First-principles data

Compound  Space group  Method  Result
full-Heusler MgPd₂Sb  -  DFT (r2SCAN)  4d-projected local density of states at the Fermi level per eV per palladium atom 0.20; 5s-projected local density of states at the Fermi level per eV per antimony atom 0.067; 5p-projected local density of states at the Fermi level per eV per antimony atom 0.48
Zr₆Ir₇Ga₁₆  Fm3̄m, No. 225  DFT (r2SCAN)  4d-projected local density of states at the Fermi level per eV per zirconium atom 1.08; 5d-projected local density of states at the Fermi level per eV per iridium atom 0.44; 4s-projected local density of states at the Fermi level per eV per gallium atom 0.050; 4p-projected local density of states at the Fermi level per eV per gallium atom 0.20
Y₁₀Sn₃Te₃  P6̄2m, No. 189  DFT (r2SCAN)  4d-projected local density of states at the Fermi level per eV per yttrium atom 0.74; 5s-projected local density of states at the Fermi level per eV per tin atom 0.005; 5p-projected local density of states at the Fermi level per eV per tin atom 0.093; 5s-projected local density of states at the Fermi level per eV per tellurium atom 0.010; 5p-projected local density of states at the Fermi level per eV per tellurium atom 0.057
La₂Rh₄ZnP₃  P4̄m2, No. 115  DFT (r2SCAN)  5d-projected local density of states at the Fermi level per eV per lanthanum atom 0.54; 4f-projected local density of states at the Fermi level per eV per lanthanum atom 0.077; 4d-projected local density of states at the Fermi level per eV per rhodium atom 0.64; 3d-projected local density of states at the Fermi level per eV per zinc atom 0.013; 3p-projected local density of states at the Fermi level per eV per phosphorus atom 0.31